Simulation summary

tetragonal Ag-Cu compound AgCu5 in P4/mmm, uniaxial strain ε = +0.75% along [110]
functional: hybrid DFT (HSE06)
near-Fermi-level density of states (DOS, window half-width ≈ 0.2 eV): 0.236 states/eV per atom
strain energy Es: -0.002 meV per atom
uniaxial stress (tension positive): 0.261 GPa